Simulation summary

amorphous oxide with a metal composition of In:Ga:Zn = 5:1:6, In atom (with a share of the trapped electrons; neighbours O at 2.14, 2.27, 2.34 and 2.42 Å; nearest metal Zn at 2.84 Å; 1.57 Å from the defect) at an O vacancy holding one H (charge -1; as H on metal; the missing O was bonded to 2 In and 2 Zn; nearest metals In at 1.6 Å, In at 1.9 Å, In at 2.5 Å, Zn at 2.5 Å and Zn at 2.8 Å) by DFT (r2SCAN) (remark: a learned potential made the glass; it may ionize in a larger cell; metals trap two of the electrons, and in HSE06 such forms are almost never as stable as charge +1; includes a lasting rearrangement of the glass) -> increase in s-electron count within the atomic sphere relative to the same atom without the defect 0.16
non-crystalline In-Zn oxide of metal composition In:Zn = 1:1, In atom (with a share of the trapped electrons; neighbours O at 2.09, 2.15, 2.38 and 2.54 Å; nearest metal Zn at 2.61 Å; 3.06 Å from the defect) at interstitial H (charge -1; as a hydroxyl; nearest metals In at 2.7 Å, In at 2.7 Å, In at 2.9 Å, In at 3.1 Å and Zn at 3.1 Å) by DFT (r2SCAN) (remark: a learned potential made the glass; it may ionize in a larger cell; metals trap two of the electrons, and in HSE06 such forms are almost never as stable as charge +1; includes a lasting rearrangement of the glass) -> increase in s-electron count within the atomic sphere relative to the same atom without the defect 0.16
InGaZnO4 in the amorphous state, Zn atom (with a share of the trapped electrons; neighbours O at 1.96, 1.98 and 2.18 Å; nearest metal In at 2.78 Å; 4.15 Å from the defect) at interstitial H (charge -1; as a hydroxyl; nearest metals Zn at 2.4 Å, Ga at 2.5 Å, Ga at 2.7 Å, Zn at 2.9 Å and Zn at 2.9 Å) by DFT (r2SCAN) (remark: a learned potential made the glass; it may ionize in a larger cell; metals trap two of the electrons, and in HSE06 such forms are almost never as stable as charge +1) -> increase in s-electron count within the atomic sphere relative to the same atom without the defect 0.05
amorphous In-Ga-Zn oxide (In:Ga:Zn = 2:2:1), In atom (with a share of the trapped electrons; neighbours O at 2.15, 2.15, 2.28, 2.40 and 2.59 Å; nearest metal In at 2.90 Å; 2.73 Å from the defect) at interstitial H (charge -1; as a hydroxyl; nearest metals In at 2.6 Å, In at 2.6 Å, In at 2.7 Å, Ga at 2.8 Å and In at 2.8 Å) by DFT (r2SCAN) (remark: a learned potential made the glass; it may ionize in a larger cell; metals trap two of the electrons, and in HSE06 such forms are almost never as stable as charge +1) -> increase in s-electron count within the atomic sphere relative to the same atom without the defect 0.16